Calculated properties

Within r2SCAN meta-GGA, MgZnGeS$_{4}$ (I$\bar{4}$) (+2.4% uniaxial strain along [110], other dimensions held) is found to have an ε(0) of 8.0. K$_{4}$AuCl$_{3}$ (Pm$\bar{3}$m) was studied in DFT (PBEsol), where its ε(0) equals 5.9. Within DFT (PBEsol), RbHgGaF6 (P312) is found to have an ε(0) of 6.9. SrCaNBr (P2/m) was studied in DFT (PBEsol), where its ε(0) equals 17.0.